When TaC (phase not stated) is measured, the mean surface energy is 1.29 J/m² (1373 K).
Task: estimate the PBE result for the (001) face of B1 tantalum monocarbide (9.0 Å thick film).
Answer: surface formation energy 1.6 J m-2